DFT results

FeSi2Tb2 (space group C2/m) by DFT (r2SCAN) -> volume-normalized absorption cross section of a small nanosphere in water (400–700 nm) 15 μm²/μm³, volume-normalized absorption cross section of a small nanosphere in water (700–1350 nm) 5.1 μm²/μm³
CaNiPt (space group Imma) by DFT (r2SCAN) -> volume-normalized absorption cross section of a small nanosphere in water (400–700 nm) 23 μm²/μm³, volume-normalized absorption cross section of a small nanosphere in water (700–1350 nm) 4.9 μm²/μm³
RuAgSn4 (space group I4/mcm) by DFT (r2SCAN) -> volume-normalized absorption cross section of a small nanosphere in water (400–700 nm) 8.9 μm²/μm³, volume-normalized absorption cross section of a small nanosphere in water (700–1350 nm) 4.0 μm²/μm³
Mg3Sc3Zn2 (space group R3m) by DFT (r2SCAN) -> volume-normalized absorption cross section of a small nanosphere in water (400–700 nm) 18 μm²/μm³, volume-normalized absorption cross section of a small nanosphere in water (700–1350 nm) 6.6 μm²/μm³
Au3Rh2Zr3 (space group P-62m) by DFT (r2SCAN) -> volume-normalized absorption cross section of a small nanosphere in water (400–700 nm) 14 μm²/μm³, volume-normalized absorption cross section of a small nanosphere in water (700–1350 nm) 4.9 μm²/μm³
CaMoNiP2 (space group I-4m2) by DFT (r2SCAN) -> volume-normalized absorption cross section of a small nanosphere in water (400–700 nm) 18 μm²/μm³, volume-normalized absorption cross section of a small nanosphere in water (700–1350 nm) 6.4 μm²/μm³
AgBa (space group Cmcm) by DFT (r2SCAN) -> volume-normalized absorption cross section of a small nanosphere in water (400–700 nm) 39 μm²/μm³, volume-normalized absorption cross section of a small nanosphere in water (700–1350 nm) 8.2 μm²/μm³
Cu4ScSi4Zr2 (space group Immm) by DFT (r2SCAN) -> volume-normalized absorption cross section of a small nanosphere in water (400–700 nm) 11 μm²/μm³, volume-normalized absorption cross section of a small nanosphere in water (700–1350 nm) 4.7 μm²/μm³